- an isolated pair of neutral Xe and Os atoms, lowest electronic state found, relative to the separate atoms: scalar-relativistic ωB97M-V (remark: not checked against measurements) interaction energy at a separation of 0.9 Å 517.1 eV, interaction energy at a separation of 1 Å 329.8 eV, interaction energy at a separation of 1.1 Å 213.6 eV
- lithium–mercury neutral-atom pair in isolation, lowest-energy state found, with respect to the isolated atoms: scalar-relativistic ωB97M-V (remark: not checked against measurements) interaction energy at a separation of 0.125 Å 9862.5 eV, interaction energy at a separation of 0.15 Å 6999.1 eV, interaction energy at a separation of 0.2 Å 3879.5 eV, interaction energy at a separation of 0.25 Å 2390.0 eV, interaction energy at a separation of 0.3 Å 1580.5 eV, interaction energy at a separation of 0.35 Å 1086.4 eV
- an isolated pair of neutral Rb and Cs atoms, lowest electronic state found, relative to the separate atoms: scalar-relativistic ωB97M-V (remark: not checked against measurements) interaction energy at a separation of 0.35 Å 7989.3 eV, interaction energy at a separation of 0.4 Å 5479.2 eV, interaction energy at a separation of 0.45 Å 3904.0 eV, interaction energy at a separation of 0.5 Å 2891.8 eV, interaction energy at a separation of 0.6 Å 1691.9 eV, interaction energy at a separation of 0.7 Å 1010.9 eV
- an isolated pair of neutral V and Hg atoms, lowest electronic state found, relative to the separate atoms: scalar-relativistic Hartree-Fock (remark: not checked against measurements) interaction energy at a separation of 2.2 Å 2.608 eV, interaction energy at a separation of 2.4 Å 1.456 eV, interaction energy at a separation of 2.6 Å 0.906 eV
- potassium–tantalum neutral-atom pair in isolation, lowest-energy state found, with respect to the isolated atoms: scalar-relativistic CCSD(T) (remark: not checked against measurements; lacks spin-orbit coupling, which matters here) interaction energy at a separation of 1.6 Å 13.62 eV, interaction energy at a separation of 1.8 Å 6.376 eV, interaction energy at a separation of 2.4 Å 0.668 eV, interaction energy at a separation of 2.6 Å 0.034 eV, interaction energy at a separation of 2.8 Å -0.327 eV
- calcium–barium neutral-atom pair in isolation, lowest-energy state found, with respect to the isolated atoms: scalar-relativistic Hartree-Fock (remark: not checked against measurements) interaction energy at a separation of 0.25 Å 11287.1 eV, interaction energy at a separation of 0.3 Å 7268.8 eV, interaction energy at a separation of 0.35 Å 4913.7 eV, interaction energy at a separation of 0.4 Å 3469.4 eV, interaction energy at a separation of 0.45 Å 2537.4 eV, interaction energy at a separation of 0.5 Å 1890.4 eV
- beryllium–nitrogen neutral-atom pair in isolation, lowest-energy state found, with respect to the isolated atoms: scalar-relativistic r²SCAN (remark: not checked against measurements) interaction energy at a separation of 0.25 Å 469.8 eV, interaction energy at a separation of 0.3 Å 311.4 eV, interaction energy at a separation of 0.35 Å 214.7 eV, interaction energy at a separation of 0.4 Å 153.6 eV, interaction energy at a separation of 0.45 Å 113.8 eV, interaction energy at a separation of 0.5 Å 86.93 eV
- an isolated pair of neutral H and Ga atoms, lowest electronic state found, relative to the separate atoms: scalar-relativistic MP2 (remark: not checked against measurements) interaction energy at a separation of 0.6 Å 40.01 eV, interaction energy at a separation of 0.7 Å 23.85 eV, interaction energy at a separation of 0.8 Å 13.88 eV, interaction energy at a separation of 0.9 Å 7.531 eV, interaction energy at a separation of 1 Å 3.459 eV, interaction energy at a separation of 1.1 Å 0.861 eV
- isolated neutral Cu–Cu diatomic system, lowest-energy state found, with respect to the isolated atoms: scalar-relativistic ωB97M-V (remark: not checked against measurements) interaction energy at a separation of 2 Å -1.715 eV
- strontium–lead neutral-atom pair in isolation, lowest-energy state found, with respect to the isolated atoms: scalar-relativistic ωB97M-V (remark: not checked against measurements; lacks spin-orbit coupling, which matters here) interaction energy at a separation of 1.1 Å 187.8 eV, interaction energy at a separation of 1.2 Å 126.6 eV, interaction energy at a separation of 1.3 Å 86.91 eV, interaction energy at a separation of 1.4 Å 60.32 eV, interaction energy at a separation of 1.5 Å 42.17 eV, interaction energy at a separation of 1.6 Å 29.60 eV
- an isolated pair of neutral Be and Cr atoms, lowest electronic state found, relative to the separate atoms: scalar-relativistic Hartree-Fock (remark: not checked against measurements) interaction energy at a separation of 0.3 Å 900.6 eV, interaction energy at a separation of 0.35 Å 616.9 eV, interaction energy at a separation of 0.4 Å 439.9 eV, interaction energy at a separation of 0.45 Å 325.1 eV, interaction energy at a separation of 0.5 Å 246.9 eV, interaction energy at a separation of 0.6 Å 147.9 eV
- carbon–nickel neutral-atom pair in isolation, lowest-energy state found, with respect to the isolated atoms: scalar-relativistic PBE0 (remark: not checked against measurements) interaction energy at a separation of 0.8 Å 50.53 eV, interaction energy at a separation of 0.9 Å 27.50 eV, interaction energy at a separation of 1 Å 14.45 eV, interaction energy at a separation of 1.1 Å 6.678 eV, interaction energy at a separation of 1.2 Å 1.985 eV, interaction energy at a separation of 1.3 Å -0.819 eV